## SiO2(101) surface (α-cristobalite) bearing 4.9 OH/nm² as single silanols, reaction O-H* + SiMe3(NMe2) + NH3 → O-SiMe3* + HNMe2 + NH3 (first ligand exchange), 1.63 nm² slab cell
HSE06-D3(BJ)//r²SCAN+rVV10 results
remark: not checked against measurements
co-adsorption energy of both molecules before reaction (negative if bound): -1.66 eV
reaction energy (from the separated reactants to the separated products): -1.00 eV
reaction energy (from the separated reactants to the separated products, at the best site found): -1.10 eV
reaction energy (from the separated reactants to the adsorbed products, before desorption): -2.30 eV
desorption energy of both gaseous products: 1.30 eV

## CH3CH2CH2_ad → CH3CH2CH_ad + H_ad on Al-terminated γ-TiAl (110)
harmonic transition-state theory on optB88-vdW//rev-vdW-DF2 results
remark: the same calculation in rev-vdW-DF2 missed its lab check on barriers
log10 of the forward rate constant in s⁻¹ (200 °C): 5.2
log10 of the forward rate constant in s⁻¹ (300 °C): 6.4
log10 of the forward rate constant in s⁻¹ (400 °C): 7.3
log10 of the backward rate constant in s⁻¹ (300 °C, per site at unit coverages): 2.2

## diamond cubic Si, hydrogen–selenium defect pair (H(i)–Se(Si)), charge +1, C3v symmetry, local vibrational mode: the 2nd highest of 2, a bend or wag of H across its bond to Si, 2-fold degenerate
PBEsol at r²SCAN's lattice results
harmonic wavenumber (64-site cell, one k-point): 734 cm-1

## InGaZnO4 [P2/m], Se on O's site, with its cations ordered, on the O site with 1 Ga + 3 In neighbours at a mean 2.15 Å, net spin 1 μB at charge +3 and 0 μB at charge +2, in a metastable form at charge +2
r2SCAN results
remark: it has rearranged away from the named sites; one charge is never the lowest (negative U); an unsure charge correction; one charge would lose its carrier to a band; such energies were too low in their lab check
vertical emission energy if radiative (electron capture at charge +3): 0.64 eV
vertical photoionization energy (hole release from charge +3): 1.16 eV

## Σ41 (443)[1-10] symmetric tilt grain boundary in CsCl-type RuAl
RPBE results
remark: not checked against measurements
grain boundary energy: 1.340 J/m²

## hydroxylated rutile SnO2 (110) surface with terminal and bridging OH densities of 4.7 and 4.7 nm⁻² respectively, reaction O-H* + Sn(NMe2)4 → O-Sn(NMe2)3* + HNMe2 (first ligand exchange), 1.29 nm² slab cell
HSE06-D3(BJ)//r²SCAN+rVV10 results
remark: not checked against measurements; other bonds change too; sensitive to the slab's thickness
reaction energy (from the separated reactants to the separated products): -1.14 eV
reaction energy (from the separated reactants to the adsorbed products, before desorption): -1.86 eV
desorption energy of the gaseous product: 0.72 eV

## wurtzite GaN, vacancy–boron defect pair (V(Ga)–B(Ga)), charge -3, C1 symmetry, local vibrational mode: the highest of 6 found about its light atoms, mainly a stretch of N-B
r2SCAN results
remark: the defect has a further local mode, which wasn't calculated; further local modes may be missing
share of the mode's kinetic energy (on the defect's B): 0.47
share of the mode's kinetic energy (on an N 1.51 Å from the defect's B): 0.45
angle of the motion from the c axis (for the defect's B): 69 degrees

## zinc-blende GaP, tantalum substitutional on gallium, neutral defect with 2 unpaired electrons
PBEsol results
remark: from a small supercell, whose images affect the defect strongly
distance from Ta to P (the 4 nearest P): 2.40 Å
stretching force constant between Ta and P (the 4 nearest P): 10.5 eV/Å²